Simulation summary

lead titanate in Amm2, no. 38 by r2SCAN => calculated band gap 2.30 eV
Sn3BaO4 in Cm, no. 8, at 2 GPa by B3LYP => calculated band gap 1.83 eV
titanium disulfide in P-3m1, no. 164, +2.25% uniaxial strain along [11-20] by SCAN => calculated band gap 0.00 eV [expt.: unstrained TiS2 (C6, P-3m1): optical gap 0.7 eV (298 K, Ti1+xS2, x near 0)]
Mg2SSe in P-4m2, +3.6% biaxial strain in the (001) plane, other dimensions held by HSE06@PBE => calculated band gap 3.41 eV
TiTa2C3 in I4/mmm, no. 139 by PBEsol => calculated band gap 0.00 eV
AlInO3 in P63/mmc, no. 194, -0.5% biaxial strain in the (0001) plane by GW (G0W0 from PBE) => calculated band gap 4.15 eV
potassium hexachlorostannate in Fm-3m, no. 225 by LDA => calculated band gap 2.07 eV
CaPbZr2O6 in Pmm2 by PBE => calculated band gap 3.29 eV
Ti2CaSrO6 in Cmmm, no. 65, -2% biaxial strain in the (001) plane by HSE03 => calculated band gap 3.18 eV
ZrSnGe2Si2N8 in Pm, no. 6, +1.5% biaxial strain in the (010) plane by PBE => calculated band gap 1.61 eV
ordered Sn0.0625Ge0.0625Si0.875 in P-42m, no. 111 by HSE06@PBE => calculated band gap 0.87 eV
SnSi2CGe2 in Imm2, +2% biaxial strain in the (001) plane by PBEsol => calculated band gap 0.00 eV